First-principles data

Q: What does GGA-PBEsol give for a neutral calcium-site vacancy in Au8Ca2Sn in P-1, triclinic (33-atom simulation cell, with respect to the elemental phases)?
A: The E_f is 3.19 eV.

Task: estimate the optPBE-vdW result for PtTe5 in Cmmm, orthorhombic (remark: doubtful).
Answer: electronic density of states near the Fermi level (within about 0.4 eV) 0.309 states/eV per atom

Task: estimate the SevenNet-0 (machine-learned potential) result for ordered AlP0.2Sb0.8 in I-4, tetragonal (remark: without LO-TO splitting).
Answer: ω_max(Γ) 344 cm⁻¹

Task: estimate the HISS result for the (11-20) face of ordered Sn0.25Ge0.75 in R-3, rhombohedral (slab thickness = 10.3 Å).
Answer: electronic density of states near the Fermi level (within about 0.2 eV) 0.223 states/eV per atom